{"formula": "hydroxylated α-cristobalite SiO₂(101) with 4.9 single silanols per nm²", "case": "reaction Hf-O-H* + GaMe3 → Hf-O-GaMe2* + CH4 (next cycle's ligand exchange; following O-H* + HfCl4 → O-HfCl3* + HCl and then O-HfCl3* + H2O → O-HfCl2(OH)* + HCl and then O-HfCl2(OH)* + H2O → O-HfCl(OH)2* + HCl and then O-HfCl(OH)2* + H2O → O-Hf(OH)3* + HCl; the grafted Hf is bonded to one O and one OH of the surface), surface cell area 1.63 nm²", "xc": "transition-state theory on HSE06-D3(BJ)//r2SCAN+rVV10", "remark": "r2SCAN+rVV10 missed its lab check on barriers", "log10 k (s⁻¹) for barrier crossing from the adsorbed state, 300 °C": 5.8, "log10 k (s⁻¹) for barrier crossing from the adsorbed state, 400 °C": 6.7}
{"formula": "Si(100)-(2×1), with one H on each dimer atom", "case": "etch step (*Si)2(*SiH)SiH + HF(g) + H2O(g) → (*Si)(*SiH)SiHF + *SiH + H2O(g) (HF breaking the Si-Si back bond, with H2O as the proton's relay), 1.18 nm² cell", "xc": "transition-state theory on rev-vdW-DF2//r2SCAN+rVV10", "remark": "r2SCAN+rVV10 missed its lab check on barriers", "log10 k (k in s⁻¹) at 25 °C, starting from the adsorbed state": -12.2, "log10 k (k in s⁻¹) at 250 °C, starting from the adsorbed state": -2.3, "log10 k (k in s⁻¹) at 600 °C, starting from the adsorbed state": 2.9}
{"formula": "otherwise clean Si(001)-2×1, with its top layer of Ge", "case": "reaction CH(CH3)2* → H* + C3H6(g) (β-hydride elimination; the group's β H atom goes to a surface Ge atom that is two bonds from its site) at the two atoms of one dimer (Ge-CH(CH3)2 and Ge-H), 2.36 nm² cell", "xc": "transition-state theory on r2SCAN+rVV10", "remark": "not checked against measurements; a spin crossing wasn't calculated; a state with two lone dangling bonds may have a lower, spin-polarized form; the products lie above the transition state", "barrier-crossing rate constant at 400 °C expressed as log10(k/s⁻¹)": 1.1, "barrier-crossing rate constant at 600 °C expressed as log10(k/s⁻¹)": 3.9, "barrier-crossing rate constant at 800 °C expressed as log10(k/s⁻¹)": 5.7, "barrier-crossing rate constant at 1000 °C expressed as log10(k/s⁻¹)": 6.9}
{"formula": "AlN(101̄0) with adsorbed NH₂ (one per top Al) and H (one per top N)", "case": "reaction N-H* + N-AlMeCl* → (N)2AlCl* + CH4 (later ligand exchange; following N-H* + AlMe2Cl → N-AlMeCl* + CH4; the grafted Al is bonded to one N and one NH2 of the surface), surface cell area 0.93 nm²", "xc": "transition-state theory on ωB97M-V//r2SCAN+rVV10", "remark": "r2SCAN+rVV10 missed its lab check on barriers; may be largely strain", "decadic logarithm of the kinetic constant for passing over the barrier, k in s⁻¹, at 100 °C": -10.7, "decadic logarithm of the kinetic constant for passing over the barrier, k in s⁻¹, at 200 °C": -5.8, "decadic logarithm of the kinetic constant for passing over the barrier, k in s⁻¹, at 300 °C": -2.5, "decadic logarithm of the kinetic constant for passing over the barrier, k in s⁻¹, at 400 °C": -0.2}
{"formula": "otherwise bare GaN(101̄0) surface under +3.0% biaxial strain", "case": "reaction H* + H* → H2(g) (recombinative desorption) at two bonded surface atoms (Ga-H and N-H), surface cell area 1.40 nm²", "xc": "transition-state theory on r2SCAN+rVV10", "remark": "this method missed its lab check on barriers", "decadic logarithm of the kinetic constant for passing over the barrier, k in s⁻¹, at 700 °C": 1.6, "decadic logarithm of the kinetic constant for passing over the barrier, k in s⁻¹, at 900 °C": 3.7, "decadic logarithm of the kinetic constant for passing over the barrier, k in s⁻¹, at 1100 °C": 5.1}
{"formula": "β-Si3N4(0001) with 6.0 NH2 and 6.0 NH per nm²", "case": "reaction N-H* + ZrCl4 → N-ZrCl3* + HCl (first ligand exchange), 1.50 nm² cell", "xc": "transition-state theory on ωB97M-V//r2SCAN+rVV10", "remark": "r2SCAN+rVV10 missed its lab check on barriers; a higher saddle may lie on the way; other bonds change too; the products lie above the transition state", "log10 k (s⁻¹) for barrier crossing from the adsorbed state, 100 °C": 1.6, "log10 k (s⁻¹) for barrier crossing from the adsorbed state, 200 °C": 4.0, "log10 k (s⁻¹) for barrier crossing from the adsorbed state, 300 °C": 5.7, "log10 k (s⁻¹) for barrier crossing from the adsorbed state, 400 °C": 6.8}
{"formula": "GaF3(01-12) at its fivefold site", "case": "ligand transfer F* + BCl3 → Cl* + BFCl2, which hands Cl to a top Ga atom (originally bonded to 5 F), 2.01 nm² cell", "xc": "transition-state theory on r2SCAN+rVV10", "remark": "this method missed its lab check on barriers; a lower path may exist; the products lie above the transition state; the saddle may be that of another motion", "log10 k (k in s⁻¹) at 150 °C, starting from the adsorbed state": 10.9, "log10 k (k in s⁻¹) at 250 °C, starting from the adsorbed state": 11.3, "log10 k (k in s⁻¹) at 350 °C, starting from the adsorbed state": 11.6}
{"formula": "clean Si(001)-2×1", "case": "reaction Si2H6(g) → Si2H5* + H* (dissociative adsorption; Si2H5 goes to the Ga atom and H to the Si atom) at the two atoms of one dimer (bare Si and bare Ga), 2.36 nm² cell", "xc": "transition-state theory on r2SCAN+rVV10", "remark": "this method missed its lab check on barriers; one fragment hasn't reached its own site", "log10 k (s⁻¹) for barrier crossing from the adsorbed state, 800 °C": 10.1, "log10 k (s⁻¹) for barrier crossing from the adsorbed state, 1000 °C": 10.4}
{"formula": "Mo(110) at a terrace loading of 8.0 F/nm²", "case": "etch step *MoOF + *F → MoOF2(g) (the Mo is an adatom, and takes F from the terrace), surface unit cell of 1.12 nm²", "xc": "transition-state theory on RPBE//r2SCAN+rVV10", "remark": "not checked against measurements; a lower path may exist; other bonds change too; the products lie above the transition state", "decimal logarithm of the rate constant for surmounting the barrier (s⁻¹) at T = 25 °C": 0.7, "decimal logarithm of the rate constant for surmounting the barrier (s⁻¹) at T = 250 °C": 6.1, "decimal logarithm of the rate constant for surmounting the barrier (s⁻¹) at T = 600 °C": 9.0}
{"formula": "Ge(100)-(2×1), with one Cl on each dimer atom", "case": "etch step (*Ge)GeCl3 → *GeCl + GeCl2(g) (GeCl2 leaving; once the site has reacted with 2 HCl), 1.28 nm² cell", "xc": "transition-state theory on HSE06-D3(BJ)//r2SCAN+rVV10 with a CCSD(T) cluster correction", "remark": "r2SCAN+rVV10 missed its lab check on barriers; includes the strain of a crowded layer", "decimal logarithm of the rate constant for surmounting the barrier (s⁻¹) at T = 25 °C": -6.2, "decimal logarithm of the rate constant for surmounting the barrier (s⁻¹) at T = 250 °C": 2.2, "decimal logarithm of the rate constant for surmounting the barrier (s⁻¹) at T = 600 °C": 6.6}